- CaCu4As2 (#166): DFT-LDA DOS near E_F (about ±0.2 eV) 0.210 states/eV per atom
- PdGe2 (Pnnm): r2SCAN meta-GGA DOS near E_F (about ±0.2 eV) 0.333 states/eV per atom
- Ti2As (#129): mBEEF DOS near E_F (about ±0.2 eV) 0.698 states/eV per atom
- CaLa2YRu (#123): HSE06 hybrid DFT DOS near E_F (about ±0.2 eV) 0.819 states/eV per atom
- CaLa2Zn (#123), +0.8% biaxial strain parallel to (100): HSE06 hybrid DFT DOS near E_F (about ±0.2 eV) 0.673 states/eV per atom, average Fermi velocity 3.108 10⁵ m/s, elastic strain energy 0.787 meV per atom, average in-plane normal stress (+ tensile, − compressive) 0.390 GPa
- LaRuSn3 (#107): revTPSS DOS near E_F (about ±0.2 eV) 0.397 states/eV per atom
- Nb3Mo4 (R3m): HSE06 hybrid DFT DOS near E_F (about ±0.2 eV) 0.428 states/eV per atom
- HfGa7 (#225): DFT (PBEsol) DOS near E_F (about ±0.2 eV) 0.467 states/eV per atom
- BaCu4As2 (#65), using the BaCu4P2 cell parameters: r2SCAN meta-GGA DOS near E_F (about ±0.2 eV) 0.357 states/eV per atom
- AlAgCu2 (#10), using the NiAgCu2 cell parameters: BLYP DOS near E_F (about ±0.2 eV) 0.284 states/eV per atom, average Fermi velocity 9.388 10⁵ m/s
- VSn2Se4Te2 (#12): HSE06 hybrid DFT (remark: not the ground state) DOS near E_F (about ±0.2 eV) 0.336 states/eV per atom, spin polarisation near the Fermi level 6.96 %, largest single-site spin moment (m_max) 1.904 μB
- Hf3Ru2Pt (P4/mmm), on the lattice of Hf3Ru2Ni: SOGGA DOS near E_F (about ±0.2 eV) 0.633 states/eV per atom